SiO2(101) (α-cristobalite, 4.9 single silanols/nm²), band of the S-H stretch of weakly hydrogen-bonded SH bonded to Mo (one mode per cell) at the reacting site after the step O-MoOCl3* + H2S → O-MoOCl2(SH)* + HCl (earlier: MoOCl4 binds at O-H and loses Cl as HCl), slab model with a cell area of 1.6 nm² by rev-vdW-DF2 (remark: the product may have lower forms) → bond length averaged over the stretching bonds 1.362 Å
a-Si3N4 with NH2 and NH surface densities of 4.3 and 4.3 nm⁻², band of the symmetric N-H stretch of hydrogen-bonded NH2 bonded to Si (one mode per cell) at the reacting site after the step N-H* + Hf(NMe2)4 → N-Hf(NMe2)3* + HNMe2, slab model with a cell area of 1.2 nm² by PBEsol (remark: one small patch, and a learned potential made the glass; the product may have lower forms) → bond length averaged over the stretching bonds 1.019 Å
otherwise H-covered Si(111), band of the Si-Si stretch of SiH bonded to two Cl and Si (mixed with the motion of the slab's own bonds; symmetric Si-Cl stretch of Cl bonded to Si; one mode per cell) at the reacting site after the step SiHCl3(g) → SiHCl2* + Cl* (at two neighbouring top atoms (bare Si and bare Si)), 1.2 nm² cell by r2SCAN+rVV10 (remark: the product may have lower forms) → bond length averaged over the stretching bonds 2.347 Å, Cartesian interatomic force constant along the bond 8.8 eV/Å²
bare m-HfO2(-111), band of the antisymmetric C-H stretch of CH3 bonded to Si (5 modes per cell) at the reacting site after the step SiMe3Cl → SiMe3* + Cl*, slab model with a cell area of 1.3 nm² by r2SCAN+rVV10 (remark: the product may have lower forms) → bond length averaged over the stretching bonds 1.094 Å, Cartesian interatomic force constant along the bond 30.0 eV/Å²